Calculated properties

molybdenum at a Σ5 coincidence-site-lattice symmetric tilt boundary in fcc Cu, (310) plane and [001] tilt axis, Cu-site substitution, solute areal density 2.47 nm⁻² | DFT-r2SCAN | d_min(Mo-Cu) 2.64 Å | Bader-analysis charge state of the molybdenum solute (negative = electrons gained) 0.68 e | dilation normal to the GB plane relative to the clean GB 0.05 Å